Calculations on vanadium (V, which isn't a vacancy) on Si's site in diamond cubic Si [Fd-3m] (charge -1, spin 1, about Td symmetry, nucleus: Si with 4 Si at 2.35 to 2.36 Å, 5.95 Å from the atom with the most spin, mean of 12 alike) with r2SCAN on HSE06 geometries yield a net unpaired spin inside the atomic Voronoi polyhedron of -0.002 electrons. With PBEsol on HSE06 geometries, we obtain for F on O's site next to a vacancy of O in monoclinic HfO2 [P21/c] (charge 0, spin 1/2, on the O site with 4 Hf at a mean 2.20 Å and the O site with 3 Hf at a mean 2.08 Å, about C1 symmetry, nucleus: Hf with 6 O at 2.04 to 2.25 Å, 3.29 Å from the atom with the most spin) a net unpaired spin inside the atomic Voronoi polyhedron of 0.067 electrons. With r2SCAN on HSE06 geometries, we obtain for a defect pair of C on the N site and Ge on the Si site in β-trisilicon tetranitride (charge 0, spin 1/2, on the N site with 3 Si at a mean 1.73 Å, about Cs symmetry, nucleus: C with 2 Si at 1.80 Å and 1 Ge at 1.86 Å, part of the defect and with the most spin) a net unpaired spin inside the atomic Voronoi polyhedron of 0.736 electrons. Calculations on P on Si's site next to interstitial H in alpha-quartz SiO2 [P3221] (charge +1, spin 1/2, about C1 symmetry, nucleus: Si with 4 O at 1.59 to 1.68 Å, 2.83 Å from the atom with the most spin) with PBEsol on HSE06 geometries (remark: this charge is never the stable one) yield a net unpaired spin inside the atomic Voronoi polyhedron of 0.002 electrons. Calculations on O on C's site next to a vacancy of Si in 3C-SiC [F-43m] (3C polytype, charge -1, spin 1/2, about Cs symmetry, nucleus: C with 4 Si at 1.88 to 1.91 Å, 2.94 Å from the atom with the most spin, mean of 2 alike) with r2SCAN on HSE06 geometries yield a net unpaired spin inside the atomic Voronoi polyhedron of 0.036 electrons.